[rev-vdW-DF2] CH3CHOH* on PF3-precovered Ru(0001), 2.9 PF3 nm⁻², slab area 1.02 × 10⁻¹⁴ cm² per cell: minimum adsorbate–surface C–Ru distance = 2.15 Å, minimum adsorbate–surface H–Ru distance = 2.00 Å, minimum adsorbate–surface O–Ru distance = 2.23 Å, maximum C–H bond distance in the adsorbate = 1.15 Å, length of the C–C bond in the adsorbed state = 1.52 Å, intramolecular C–O bond length of the adsorbed species = 1.48 Å